DFT results

rhombohedral HfBaS3 (space group R-3c, no. 167) / WC (remark: doubtful: it includes the strain energy of another functional's geometry) / ΔH_f: -1.90 eV atom⁻¹
tetragonal ordered TaIn0.5Al0.5 (space group I-4m2, no. 119) / GGA-PBEsol / ΔH_f: 0.07 eV atom⁻¹
hexagonal SnPdZr (space group P63mc, no. 186) / HSE (remark: doubtful: it includes the strain energy of another functional's geometry) / ΔH_f: -0.90 eV atom⁻¹
trigonal Zn2HgSeTe2 (space group P3m1, no. 156) / r2SCAN+D3(BJ) (remark: doubtful: it includes the strain energy of another functional's geometry) / ΔH_f: -0.46 eV atom⁻¹
NbMoN (space group P31m) / TM / ΔH_f: -0.68 eV atom⁻¹
monoclinic TlKSrO2 (space group C2/m, no. 12) / r2SCAN+D3(BJ) / ΔH_f: -1.91 eV atom⁻¹
monoclinic Zn5BeSSe5 (space group Pm, no. 6) / GGA-PBEsol / ΔH_f: -0.70 eV atom⁻¹
tetragonal In2Te5 (space group I4/m, no. 87) / r²SCAN / ΔH_f: -0.33 eV atom⁻¹ [measured: In2Te5 (phase not stated): formation enthalpy = -45.8 kcal/mol, or -0.284 eV/atom (298 K)]
orthorhombic MgAgCa2 (space group Amm2, no. 38) / HSE / ΔH_f: -0.14 eV atom⁻¹
tetragonal Ta3ZrGe2 (space group I4mm, no. 107) / DFT-LDA (remark: doubtful: it includes the strain energy of another functional's geometry) / ΔH_f: -0.48 eV atom⁻¹
monoclinic SnZrS2Se2 (space group Pm, no. 6) / rVV10 / ΔH_f: -0.90 eV atom⁻¹
LaAlTe2 (space group Pm) / r2SCAN+SOC / ΔH_f: -1.22 eV atom⁻¹
trigonal VW2Nb2C5 (space group P3m1, no. 156) / rSCAN / ΔH_f: -0.22 eV atom⁻¹
Cd3Mg3S2Se4 (space group P3m1) / r2SCAN+D3(BJ)-ATM / ΔH_f: -1.15 eV atom⁻¹
hexagonal AgMgSb (space group P63mc, no. 186) / LAK (remark: doubtful: it includes the strain energy of another functional's geometry) / ΔH_f: -0.06 eV atom⁻¹
tetragonal ZnCuZr2 (space group P4/mmm, no. 123) / SevenNet-0 (machine-learned potential) (remark: doubtful: it relaxed to a cell whose proportions differ from the given one's by over 8%) / ΔH_f: -0.17 eV atom⁻¹
Ag2POF5 (space group Imm2) / MS1 / ΔH_f: -1.69 eV atom⁻¹
MgCd2ZnTe4 (space group Amm2) / r2SCAN+D4 (remark: doubtful: it includes the strain energy of another functional's geometry) / ΔH_f: -0.66 eV atom⁻¹
tetragonal AlGa2PBi2 (space group I-4m2, no. 119) / r²SCAN / ΔH_f: -0.08 eV atom⁻¹
Cs2ScO6Cl (space group Fm-3m) / r²SCAN / ΔH_f: -0.71 eV atom⁻¹
orthorhombic CuAu3La2 (space group Pmm2, no. 25) / r2SCAN+D3(BJ) (remark: doubtful: it includes the strain energy of another functional's geometry) / ΔH_f: -0.74 eV atom⁻¹
BaSr2Sc4O9 (space group R-3m) / r²SCAN / ΔH_f: -3.53 eV atom⁻¹
tetragonal Ni2CaP4 (space group I4/mmm, no. 139) / GGA-PBEsol / ΔH_f: -0.68 eV atom⁻¹
tetragonal GaScBa (space group P4/nmm, no. 129) / HSE / ΔH_f: -0.44 eV atom⁻¹